DFT results

## Ge2PdY [C2/m]
r2SCAN results
unit-cell edge length a: 17.02 angstrom
b-axis lattice constant: 8.720 angstrom
cell length c: 4.300 angstrom

## Ti3MoCu2 [P4/mmm]
PBEsol results
mean atomic volume: 14 A^3/atom

## Mg3CdS4 [P-43m], Tl substituting for Cd, 1 in 8
PBEsol results
substitutional energy: 1.6 eV

## ordered Sc2AgZn0.5Cd0.5 [C2/m]
PET-OMat-S (machine-learned potential) results
mean atomic volume: 20 A^3/atom